Simulation summary

[scalar-relativistic r2SCAN] an isolated pair of neutral Na and Ti atoms, lowest electronic state found, classical scattering by the repulsive part of the potential, Ti striking Na at rest, by laboratory energy (remark: not checked against measurements): nuclear stopping cross section at 308 eV = 390 eV Å², nuclear stopping cross section at 925 eV = 606 eV Å², nuclear stopping cross section at 3082 eV = 932 eV Å², nuclear stopping cross section at 9246 eV = 1210 eV Å²
[scalar-relativistic r2SCAN] two-atom system of uncharged H and S in free space, classical trajectories on the repulsive branch of the lowest potential curve found, S impinging on stationary H, laboratory impact energy (remark: not checked against measurements): nuclear stopping cross section at 3281 eV = 143 eV Å², nuclear stopping cross section at 9842 eV = 166 eV Å², nuclear stopping cross section at 32806 eV = 152 eV Å², nuclear stopping cross section at 98417 eV = 117 eV Å²
[scalar-relativistic r2SCAN] two-atom system of uncharged O and Ru in free space, classical trajectories on the repulsive branch of the lowest potential curve found, Ru impinging on stationary O, laboratory impact energy (remark: not checked against measurements): nuclear stopping cross section at 732 eV = 422 eV Å², nuclear stopping cross section at 2195 eV = 800 eV Å², nuclear stopping cross section at 7317 eV = 1400 eV Å², nuclear stopping cross section at 21952 eV = 1910 eV Å²
[scalar-relativistic r2SCAN] two-atom system of uncharged K and Pt in free space, classical trajectories on the repulsive branch of the lowest potential curve found, Pt impinging on stationary K, laboratory impact energy (remark: not checked against measurements): nuclear stopping cross section at 599 eV = 703 eV Å², nuclear stopping cross section at 1797 eV = 1340 eV Å², nuclear stopping cross section at 5990 eV = 2500 eV Å², nuclear stopping cross section at 17969 eV = 3910 eV Å²
[scalar-relativistic r2SCAN] an isolated pair of neutral C and W atoms, lowest electronic state found, classical scattering by the repulsive part of the potential, C striking W at rest, by laboratory energy (remark: not checked against measurements): nuclear stopping cross section at 107 eV = 31.6 eV Å², nuclear stopping cross section at 320 eV = 57.9 eV Å², nuclear stopping cross section at 1065 eV = 96.6 eV Å², nuclear stopping cross section at 3196 eV = 136 eV Å²
[scalar-relativistic r2SCAN] two-atom system of uncharged Br and Sr in free space, classical trajectories on the repulsive branch of the lowest potential curve found, Br impinging on stationary Sr, laboratory impact energy (remark: not checked against measurements): nuclear stopping cross section at 191 eV = 476 eV Å², nuclear stopping cross section at 574 eV = 842 eV Å², nuclear stopping cross section at 1912 eV = 1440 eV Å², nuclear stopping cross section at 5736 eV = 2290 eV Å²
[scalar-relativistic r2SCAN] an isolated pair of neutral Li and As atoms, lowest electronic state found, classical scattering by the repulsive part of the potential, As striking Li at rest, by laboratory energy (remark: not checked against measurements): nuclear stopping cross section at 1180 eV = 310 eV Å², nuclear stopping cross section at 3539 eV = 479 eV Å², nuclear stopping cross section at 11796 eV = 631 eV Å², nuclear stopping cross section at 35387 eV = 715 eV Å²
[scalar-relativistic r2SCAN] two-atom system of uncharged H and Fe in free space, classical trajectories on the repulsive branch of the lowest potential curve found, Fe impinging on stationary H, laboratory impact energy (remark: not checked against measurements): nuclear stopping cross section at 5640 eV = 147 eV Å², nuclear stopping cross section at 16921 eV = 205 eV Å², nuclear stopping cross section at 56402 eV = 237 eV Å², nuclear stopping cross section at 169205 eV = 204 eV Å²
[scalar-relativistic r2SCAN] two-atom system of uncharged Na and Se in free space, classical trajectories on the repulsive branch of the lowest potential curve found, Se impinging on stationary Na, laboratory impact energy (remark: not checked against measurements): nuclear stopping cross section at 444 eV = 459 eV Å², nuclear stopping cross section at 1331 eV = 810 eV Å², nuclear stopping cross section at 4435 eV = 1330 eV Å², nuclear stopping cross section at 13305 eV = 1810 eV Å²
[scalar-relativistic r2SCAN] two-atom system of uncharged Cr and Hf in free space, classical trajectories on the repulsive branch of the lowest potential curve found, Hf impinging on stationary Cr, laboratory impact energy (remark: not checked against measurements): nuclear stopping cross section at 443 eV = 591 eV Å², nuclear stopping cross section at 1330 eV = 1170 eV Å², nuclear stopping cross section at 4433 eV = 2290 eV Å², nuclear stopping cross section at 13298 eV = 3750 eV Å²
[scalar-relativistic r2SCAN] an isolated pair of neutral S and Ag atoms, lowest electronic state found, classical scattering by the repulsive part of the potential, Ag striking S at rest, by laboratory energy (remark: not checked against measurements): nuclear stopping cross section at 436 eV = 577 eV Å², nuclear stopping cross section at 1309 eV = 1090 eV Å², nuclear stopping cross section at 4365 eV = 1930 eV Å², nuclear stopping cross section at 13094 eV = 2800 eV Å²
[scalar-relativistic r2SCAN] two-atom system of uncharged Nb and Cs in free space, classical trajectories on the repulsive branch of the lowest potential curve found, Nb impinging on stationary Cs, laboratory impact energy (remark: not checked against measurements): nuclear stopping cross section at 170 eV = 477 eV Å², nuclear stopping cross section at 510 eV = 894 eV Å², nuclear stopping cross section at 1699 eV = 1600 eV Å², nuclear stopping cross section at 5097 eV = 2580 eV Å²
[scalar-relativistic r2SCAN] two-atom system of uncharged K and Ba in free space, classical trajectories on the repulsive branch of the lowest potential curve found, K impinging on stationary Ba, laboratory impact energy (remark: not checked against measurements): nuclear stopping cross section at 128 eV = 230 eV Å², nuclear stopping cross section at 385 eV = 398 eV Å², nuclear stopping cross section at 1285 eV = 649 eV Å², nuclear stopping cross section at 3854 eV = 960 eV Å²
[scalar-relativistic r2SCAN] two-atom system of uncharged Ge and Ag in free space, classical trajectories on the repulsive branch of the lowest potential curve found, Ag impinging on stationary Ge, laboratory impact energy (remark: not checked against measurements): nuclear stopping cross section at 249 eV = 526 eV Å², nuclear stopping cross section at 746 eV = 1030 eV Å², nuclear stopping cross section at 2485 eV = 1860 eV Å², nuclear stopping cross section at 7456 eV = 2960 eV Å²
[scalar-relativistic r2SCAN] two-atom system of uncharged O and Ni in free space, classical trajectories on the repulsive branch of the lowest potential curve found, O impinging on stationary Ni, laboratory impact energy (remark: not checked against measurements): nuclear stopping cross section at 127 eV = 87.3 eV Å², nuclear stopping cross section at 382 eV = 152 eV Å², nuclear stopping cross section at 1273 eV = 255 eV Å², nuclear stopping cross section at 3818 eV = 339 eV Å²
[scalar-relativistic r2SCAN] two-atom system of uncharged Al and Ba in free space, classical trajectories on the repulsive branch of the lowest potential curve found, Ba impinging on stationary Al, laboratory impact energy (remark: not checked against measurements): nuclear stopping cross section at 609 eV = 768 eV Å², nuclear stopping cross section at 1827 eV = 1270 eV Å², nuclear stopping cross section at 6090 eV = 2070 eV Å², nuclear stopping cross section at 18269 eV = 2930 eV Å²
[scalar-relativistic r2SCAN] two-atom system of uncharged V and Ag in free space, classical trajectories on the repulsive branch of the lowest potential curve found, V impinging on stationary Ag, laboratory impact energy (remark: not checked against measurements): nuclear stopping cross section at 147 eV = 258 eV Å², nuclear stopping cross section at 442 eV = 480 eV Å², nuclear stopping cross section at 1472 eV = 886 eV Å², nuclear stopping cross section at 4417 eV = 1390 eV Å²
[scalar-relativistic r2SCAN] two-atom system of uncharged Mg and Ta in free space, classical trajectories on the repulsive branch of the lowest potential curve found, Mg impinging on stationary Ta, laboratory impact energy (remark: not checked against measurements): nuclear stopping cross section at 113 eV = 90.5 eV Å², nuclear stopping cross section at 340 eV = 158 eV Å², nuclear stopping cross section at 1134 eV = 269 eV Å², nuclear stopping cross section at 3403 eV = 407 eV Å²
[scalar-relativistic r2SCAN] two-atom system of uncharged He and Co in free space, classical trajectories on the repulsive branch of the lowest potential curve found, Co impinging on stationary He, laboratory impact energy (remark: not checked against measurements): nuclear stopping cross section at 1572 eV = 210 eV Å², nuclear stopping cross section at 4717 eV = 309 eV Å², nuclear stopping cross section at 15724 eV = 415 eV Å², nuclear stopping cross section at 47171 eV = 437 eV Å²
[scalar-relativistic r2SCAN] two-atom system of uncharged Mg and Tc in free space, classical trajectories on the repulsive branch of the lowest potential curve found, Mg impinging on stationary Tc, laboratory impact energy (remark: not checked against measurements): nuclear stopping cross section at 125 eV = 144 eV Å², nuclear stopping cross section at 374 eV = 249 eV Å², nuclear stopping cross section at 1248 eV = 403 eV Å², nuclear stopping cross section at 3745 eV = 573 eV Å²
[scalar-relativistic r2SCAN] two-atom system of uncharged B and Na in free space, classical trajectories on the repulsive branch of the lowest potential curve found, B impinging on stationary Na, laboratory impact energy (remark: not checked against measurements): nuclear stopping cross section at 147 eV = 91.3 eV Å², nuclear stopping cross section at 441 eV = 138 eV Å², nuclear stopping cross section at 1470 eV = 174 eV Å², nuclear stopping cross section at 4411 eV = 168 eV Å²
[scalar-relativistic r2SCAN] an isolated pair of neutral P and Cr atoms, lowest electronic state found, classical scattering by the repulsive part of the potential, Cr striking P at rest, by laboratory energy (remark: not checked against measurements): nuclear stopping cross section at 268 eV = 382 eV Å², nuclear stopping cross section at 804 eV = 689 eV Å², nuclear stopping cross section at 2679 eV = 1080 eV Å², nuclear stopping cross section at 8036 eV = 1460 eV Å²
[scalar-relativistic r2SCAN] two-atom system of uncharged Br and Zr in free space, classical trajectories on the repulsive branch of the lowest potential curve found, Zr impinging on stationary Br, laboratory impact energy (remark: not checked against measurements): nuclear stopping cross section at 214 eV = 516 eV Å², nuclear stopping cross section at 643 eV = 945 eV Å², nuclear stopping cross section at 2142 eV = 1640 eV Å², nuclear stopping cross section at 6425 eV = 2610 eV Å²
[scalar-relativistic r2SCAN] an isolated pair of neutral V and Tc atoms, lowest electronic state found, classical scattering by the repulsive part of the potential, V striking Tc at rest, by laboratory energy (remark: not checked against measurements): nuclear stopping cross section at 152 eV = 239 eV Å², nuclear stopping cross section at 456 eV = 476 eV Å², nuclear stopping cross section at 1520 eV = 916 eV Å², nuclear stopping cross section at 4561 eV = 1410 eV Å²
[scalar-relativistic r2SCAN] two-atom system of uncharged Ca and In in free space, classical trajectories on the repulsive branch of the lowest potential curve found, In impinging on stationary Ca, laboratory impact energy (remark: not checked against measurements): nuclear stopping cross section at 386 eV = 675 eV Å², nuclear stopping cross section at 1159 eV = 1190 eV Å², nuclear stopping cross section at 3865 eV = 2080 eV Å², nuclear stopping cross section at 11595 eV = 3110 eV Å²
[scalar-relativistic r2SCAN] two-atom system of uncharged C and Cs in free space, classical trajectories on the repulsive branch of the lowest potential curve found, C impinging on stationary Cs, laboratory impact energy (remark: not checked against measurements): nuclear stopping cross section at 109 eV = 52.1 eV Å², nuclear stopping cross section at 327 eV = 87.2 eV Å², nuclear stopping cross section at 1090 eV = 135 eV Å², nuclear stopping cross section at 3271 eV = 174 eV Å²
[scalar-relativistic r2SCAN] two-atom system of uncharged Rh and Tl in free space, classical trajectories on the repulsive branch of the lowest potential curve found, Rh impinging on stationary Tl, laboratory impact energy (remark: not checked against measurements): nuclear stopping cross section at 150 eV = 377 eV Å², nuclear stopping cross section at 451 eV = 739 eV Å², nuclear stopping cross section at 1504 eV = 1420 eV Å², nuclear stopping cross section at 4511 eV = 2400 eV Å²
[scalar-relativistic r2SCAN] two-atom system of uncharged He and I in free space, classical trajectories on the repulsive branch of the lowest potential curve found, I impinging on stationary He, laboratory impact energy (remark: not checked against measurements): nuclear stopping cross section at 3271 eV = 370 eV Å², nuclear stopping cross section at 9812 eV = 557 eV Å², nuclear stopping cross section at 32705 eV = 733 eV Å², nuclear stopping cross section at 98116 eV = 818 eV Å²
[scalar-relativistic r2SCAN] two-atom system of uncharged Se and Mo in free space, classical trajectories on the repulsive branch of the lowest potential curve found, Mo impinging on stationary Se, laboratory impact energy (remark: not checked against measurements): nuclear stopping cross section at 222 eV = 505 eV Å², nuclear stopping cross section at 665 eV = 948 eV Å², nuclear stopping cross section at 2215 eV = 1680 eV Å², nuclear stopping cross section at 6645 eV = 2680 eV Å²
[scalar-relativistic r2SCAN] two-atom system of uncharged N and Mn in free space, classical trajectories on the repulsive branch of the lowest potential curve found, Mn impinging on stationary N, laboratory impact energy (remark: not checked against measurements): nuclear stopping cross section at 492 eV = 295 eV Å², nuclear stopping cross section at 1477 eV = 534 eV Å², nuclear stopping cross section at 4922 eV = 858 eV Å², nuclear stopping cross section at 14767 eV = 1060 eV Å²
[scalar-relativistic r2SCAN] an isolated pair of neutral Ne and Ca atoms, lowest electronic state found, classical scattering by the repulsive part of the potential, Ne striking Ca at rest, by laboratory energy (remark: not checked against measurements): nuclear stopping cross section at 150 eV = 175 eV Å², nuclear stopping cross section at 451 eV = 278 eV Å², nuclear stopping cross section at 1504 eV = 436 eV Å², nuclear stopping cross section at 4511 eV = 532 eV Å²
[scalar-relativistic r2SCAN] two-atom system of uncharged Kr and Zr in free space, classical trajectories on the repulsive branch of the lowest potential curve found, Kr impinging on stationary Zr, laboratory impact energy (remark: not checked against measurements): nuclear stopping cross section at 192 eV = 485 eV Å², nuclear stopping cross section at 576 eV = 878 eV Å², nuclear stopping cross section at 1919 eV = 1510 eV Å², nuclear stopping cross section at 5756 eV = 2380 eV Å²